Simulation summary

We ran HSE06+D3 on a two-dimensional (2D) nanosheet of RhSeI (space group P21/m) (1 layer) and found that its average distance from each atom to its closest neighbor is 2.518 angstrom, its thickness t measured between outermost atomic centres is 3.113 angstrom, its a-axis length is 3.696 angstrom and its cell parameter along the b axis is 6.616 angstrom.
When a zinc dopant on a copper site in Ba2Cu2Cd2S5 (space group C2/m) (1 in 6) is calculated with PBEsol, the substitution energy E_sub is 0.3 eV.
When the (001) MnSi2 surface (space group I4/mmm) (7.3 Å film) is calculated with PBEsol, the electron work function is 4.6 eV.
When a neutral vacancy on the gallium sublattice (4-fold site) in Ba2Pt4Ga3Sb (space group C222) (30-atom cell, from the pure elements) is calculated with rMS-RPBEl (remark: doubtful: it includes the strain energy of another functional's geometry), the energy of formation is 1.2 eV.
When neutral ruthenium on the molybdenum site in WMoRuIr (space group Pmmm) (32-atom cell) is calculated with r2SCAN, the electronic DOS in a window of about ±0.4 eV centered on the Fermi energy is 0.724 states/eV per atom.
When Mo3VTeSSe6 (space group Pm) is calculated with PBEsol+DMFT, the maximum long-time d-shell magnetic moment in the paramagnetic phase is 0.386 μB, the maximum equal-time d-shell moment is 1.846 μB and the quasiparticle mass enhancement is 1.262.
When a neutral Sr vacancy in SrCaCuGe2Si (space group Fmmm) (24-atom cell) is calculated with v2-sregTM, the electronic DOS in a window of about ±0.4 eV centered on the Fermi energy is 0.323 states/eV per atom.
We ran HISS on a (11-20) film of PbTe (about 11 Å thick, with Ge for the outermost Pb) and found that its calculated lowest direct band-gap energy E_dir is 0.446 eV.
We ran HSE06 on ordered Mg0.2Zn0.8O (space group I4/mmm) and found that its mean atomic volume is 10 A^3/atom.
When the (111) Cs2UBr6 surface (space group Fm-3m) (6.4 Å film) is calculated with r2SCAN (remark: doubtful: the run may have ended in a false, metastable or unconverged electronic or spin state), the max. atomic spin moment m_s is 0.041 μB.
We ran LDA on the (110) MgTiZn2 surface (space group Fm-3m) (4.5 Å film) and found that its electronic DOS in a window of about ±0.2 eV centered on the Fermi energy is 1.093 states/eV per atom.
We ran HISS on a neutral vacancy on the gallium sublattice (next to 4 N) in InGa2N2As (space group Imm2) (30-atom cell) and found that its electronic DOS in a window of about ±0.4 eV centered on the Fermi energy is 0.093 states/eV per atom.